In substituting for Pt in L10 CoPt in P4/mmm (6.25% In) was studied in DFT-r2SCAN, where its N(E) within ~0.4 eV of EF equals 0.796 states/eV per atom, its spin polarization around the Fermi energy equals -64.48 %, its cell spin magnetic moment equals 38.26 Bohr magnetons and its highest spin magnetic moment among all atomic sites equals 2.175 Bohr magnetons.
Pb substituting for In (Pb_In) (6-fold site) in indium bismuth selenide (In2BiSe4) in Imma (site fraction 1/8) was studied in DFT-r2SCAN, where its N(E) within ~0.4 eV of EF equals 0.192 states/eV per atom.
Co substituting for vanadium (Co_V) in tetragonal spinel MnV2O4 in I41/amd (site fraction 1/8) was studied in DFT-HSE06 (remark: not the ground state), where its N(E) within ~0.4 eV of EF equals 0.017 states/eV per atom, its cell spin magnetic moment equals 36 Bohr magnetons and its highest spin magnetic moment among all atomic sites equals 4.234 Bohr magnetons.
Neutral interstitial Se (Se_i) in Y8P3Se4S in R-3m (32-atom supercell) was studied in HSE12s, where its N(E) within ~0.4 eV of EF equals 0.282 states/eV per atom.